Simulation summary

formula & space group & theory & remark & bulk modulus [GPa] \\
\hline
Cs$_2$BaCd$_2$Te$_4$ & C2/m & PET-OMat-S (machine-learned potential) & - & 14 \\
KNaNb$_2$S$_6$ & Cm & PBEsol & - & 35 \\
Sc$_3$Sn$_3$Si$_2$ & P-62m & PET-OMAD-S (machine-learned potential) & - & 72 \\
CoNi$_2$Cu$_2$ & P-3m1 & EAM (force field) & - & 148 \\
K$_2$InCl$_3$ & Immm & HSE06 & - & 18 \\
MnMoP2 & P63/mmc & MACE-MPA-0 (machine-learned potential) & - & 169 \\
V$_5$Ru$_6$Si & Cmmm & PBEsol & - & 278 \\
WCu$_4$Al$_3$ & P4/mmm & PET-OMat-S (machine-learned potential) & doubtful: it relaxed to a cell whose proportions differ from the given one's by over 8% & 138 \\
MgCd2Sc6In3 & C2/m & r²SCAN & - & 71 \\
Ti$_8$CoNi$_3$ & C2/m & EAM (force field) & - & 118 \\
Zr$_5$Ta$_3$C$_4$ & Cm & PBEsol & - & 167 \\
simple cubic Po & - & HSE06 & - & 53 \\